Computed values

Formula & Symmetry & Case & expt. & Method & Remark & Result \\
\hline
2H-niobium diselenide & - & O-for-Se substitution (O$_{\mathrm{Se}}$), 1 in 16 & - & GFN1-xTB (tight binding) & doubtful: it relaxed to a cell whose proportions differ from the given one's by over 8% & density of states within about 0.4 eV of the Fermi level 1.125 states/eV per atom \\
Fe$_6$Co$_2$N(101) slab & I4/mmm, no. 139 & 16.5 Å film & - & HSE06 & - & calculated band gap 0.00 eV \\
CsCl-type LiTl(110) slab & - & 7.2 Å film & - & rev-vdW-DF2 & doubtful: it includes the strain energy of another functional's geometry & surface energy 0.58 J/m2 \\
TaTiMn$_4$Al$_2$ & P4/mmm, no. 123 & - & - & PBEsol & - & energy of mixing from TiMn2Al and TaMn2Al in the Fm-3m structure 0.464 meV/atom \\
AuBiO$_2$ & - & (001) surface slab, about 12 Å thick (on the ordered crystal's own axes), with Y for the outermost Bi & - & HISS & - & electron affinity 2.24 eV \\
Ca$_2$LaSbO$_6$(001) slab & P2$_1$/c, no. 14 & 12.3 Å film & - & HSE06 & doubtful: the cells may differ in a second way, such as a distortion that only some of them made, so their differences needn't come from the stated change & ionization energy 5.16 eV \\
Co$_8$Si & I4/mmm, no. 139 & - & - & r2SCAN & - & energy of formation -0.08 eV/atom \\
Pt$_8$PdCu$_2$ & C2/m, no. 12 & - & - & HISS & - & density of states within about 0.4 eV of the Fermi level 0.651 states/eV per atom \\
RuNiGeSi(100) slab & P2$_1$, no. 4 & 4.6 Å film & - & PBEsol & - & work function 4.51 eV \\
CsRbK$_4$O$_2$Cl$_2$ & P4/m, no. 83 & - & - & PBEsol & - & bulk modulus 20 GPa \\
LiCu$_2$Si & Fm$\bar{3}$m, no. 225 & Ag-for-Cu substitution (Ag$_{\mathrm{Cu}}$), 1 in 16 & - & r2SCAN & - & density of states within about 0.4 eV of the Fermi level 0.210 states/eV per atom \\
ordered Cd$_{0.25}$Hg$_{0.75}$Te & Amm2, no. 38 & - & - & PBEsol & - & energy of mixing from CdTe and HgTe in the P42/mnm structure 3.431 meV/atom \\
Pb$_2$Cd$_2$SnSe$_5$(100) slab & R$\bar{3}$m, no. 166 & 10.7 Å film & - & HSE06 & - & ionization energy 4.58 eV \\
NbIr$_8$ & I4/mmm, no. 139 & - & - & PBEsol & - & density of states within about 0.2 eV of the Fermi level 0.853 states/eV per atom; shear modulus (Hill average) 222.9 GPa; Young's modulus (Hill average) 555.2 GPa; elastic constant C11 688.0 GPa; elastic constant C12 148.2 GPa; elastic constant C13 254.2 GPa \\
SrNiSi$_2$(11$\bar{2}$0) slab & R3m, no. 160 & 7.8 Å film & - & mBEEF & - & work function 3.43 eV \\
intermetallic MgLaAu2Zn2 & C2/m & - & - & PBEsol & - & density of states within about 0.4 eV of the Fermi level 0.578 states/eV per atom; shear modulus (Hill average) 18.09 GPa; Young's modulus (Hill average) 50.74 GPa; Poisson's ratio (Hill average) 0.402; longitudinal speed of sound in a polycrystal 3.401 km/s; transverse speed of sound in a polycrystal 1.375 km/s \\
YNi$_2$Zn$_4$(101) slab & I4/mmm, no. 139 & 11.7 Å film & - & MS0 & - & density of states within about 0.2 eV of the Fermi level 0.580 states/eV per atom \\
K$_3$BiO$_4$ & P$\bar{1}$, no. 2 & neutral K monovacancy (V$_{\mathrm{K}}$) (site 1 of 3), 32-atom cell & - & HSE06 & - & mean outward shift of the defect site's first shell of neighbours 0.159 Å; largest shift of a host atom 0.434 Å \\
Zr$_{12}$Si$_4$O$_{31}$F & Cm, no. 8 & - & - & optB88-vdW & doubtful: the moment doesn't fit the electron count, so bands are partly filled on this k-mesh & largest spin moment on one atom 0.460 μB \\
Hf$_5$In$_2$(100) slab & C2/m, no. 12 & 6.3 Å film & - & PBEsol & - & work function 3.58 eV \\
CaB$_2$N$_4$H$_{16}$ & C2/m, no. 12 & Cd-for-B substitution (Cd$_{\mathrm{B}}$), 1 in 6 & - & rVV10 & - & net spin moment of the cell 1 μB; largest spin moment on one atom 0.306 μB \\
SnSCNF & Pnma, no. 62 & - & - & HSE12+SOC & - & calculated widest gap near the Fermi level 3.926 eV; calculated gap between filled and empty levels 3.926 eV \\
two-layer pseudowollastonite (calcium metasilicate) & - & vanadium-for-Si substitution (site 1 of 2), 1 in 6 & - & HSE06 & - & substitution energy 1.31 eV \\
LaCrCl5F & I4mm & - & - & optPBE-vdW & doubtful: the cell and its end members may not have kept one structure & energy of mixing from LaCrF6 and LaCrCl6 in the Fm-3m structure 2.901 meV/atom \\
Nb$_{14}$RuPt & Cmmm, no. 65 & neutral Nb monovacancy (V$_{\mathrm{Nb}}$) (site 2 of 6), 32-atom cell & - & r²SCAN-L & - & density of states within about 0.4 eV of the Fermi level 0.964 states/eV per atom \\
Zr$_3$C$_2$O(010) slab & C2/m, no. 12 & 14.7 Å film & - & PBEsol & - & surface energy 2.42 J/m2 \\
Ti$_3$Nb$_3$Ge$_2$Si & P$\bar{6}$2m, no. 189 & - & - & r²SCAN+SOC & - & energy of formation -0.67 eV/atom \\
Mg$_3$AuZn$_8$ & Cm, no. 8 & - & - & PBEsol & - & density of states within about 0.4 eV of the Fermi level 0.235 states/eV per atom \\
YNi$_3$Si$_3$ & I4/mmm, no. 139 & - & - & HSE06 & - & density of states within about 0.4 eV of the Fermi level 0.278 states/eV per atom \\
In3Ga2As5 & C2 & (100) surface, 4.7 Å film & - & LDA & doubtful: it includes the strain energy of another functional's geometry & surface energy 1.02 J/m2 \\
La$_4$CuZn(110) slab & P4/mmm, no. 123 & 5.2 Å film & - & HSE06 & - & calculated band gap 0.00 eV \\
cubic calcium metagermanate perovskite & Pm$\bar{3}$m, no. 221 & - & CaGeO3 (GdFeO3-type perovskite, Pnma): bulk modulus = 194 GPa (isothermal, from high-pressure compression) & HISS & - & bulk modulus 224 GPa \\